Simulation summary

* the reaction Ru(CO)4* → Ru(CO)3* + CO* on Ru(0001) precovered with 7.9 O per nm², 1.02 nm² cell: rev-vdW-DF2 (remark: this method missed its lab check on clean surfaces' barriers) activation energy from the adsorbed reactant 0.18 eV, reverse activation barrier from the separately adsorbed products 0.25 eV, ETS relative to the gas-phase reactant -2.56 eV
* breakdown of Zn(C2H5)2F already adsorbed on molybdenum (110) into Zn(C2H5)F* and C2H5*: rev-vdW-DF2 (remark: this method missed its lab check; a bond is so stretched that an adsorbate may be little more than its pieces; only an estimate, as no saddle converged) activation energy from the adsorbed reactant 0.12 eV